Formula  Symmetry  Case  Theory  Remark  Result
MgCaSb2  Pmmn, No. 59  (100) facet, 8.7 Å thick layer  HSE06  -  calculated minimum direct energy gap 0.528 eV
AlGaZn2La  Imm2, No. 44  -  PET-MAD-S 1.6 (machine-learned potential)  without LO-TO splitting  highest-frequency Γ mode without LO–TO splitting 260 cm-1
Lu4Te3S3O  C2, No. 5  -  PBEsol  -  median optical transition energy 3.614 eV
Ru3CoEu2Si4  C222, No. 21  -  r2SCAN  -  ΔE_f -0.77 eV atom⁻¹
Al2GaLa2Si3  Pm, No. 6  -  HSE12s  -  calculated E_g 0.00 eV
Ti3NbN4  Pm-3m  V substituting for Nb, 1 in 4  r2SCAN  -  cell length a 4.264 Å; mean distance between the dopant and its 6 nearest neighbours 2.090 Å; relative change in mean atomic volume -1.467 %
GaRuMg2  P6_3/mmc, No. 194  substitutional Mn on the Ru site, on 1 of 8 sublattice sites  PET-OMat-S (machine-learned potential)  -  energy of substitution 0.96 eV
zirconium monogermanide  Cmcm, No. 63  -  PBEsol  -  DOS near E_F (about ±0.4 eV) 0.373 states/eV per atom
Al2Zn2Au5  C2/m, No. 12  (001) facet, 20.7 Å thick layer  PBEsol  doubtful: the cells may differ in a second way, such as a distortion that only some of them made, so their differences needn't come from the stated change  surface formation energy 0.83 J/m2
CoPdNi  P3m1  -  EAM (force field)  -  incompressibility 156 GPa
Ba4SSe3  R-3m  neutral Se-on-S antisite, 32-atom cell  r2SCAN  -  average nearest-neighbor outward relaxation at the defect site 0.045 Å; greatest distance moved by any host atom 0.046 Å
Sc2KRbAs2O  I4mm, No. 107  -  PBEsol  -  ΔE_f -1.53 eV atom⁻¹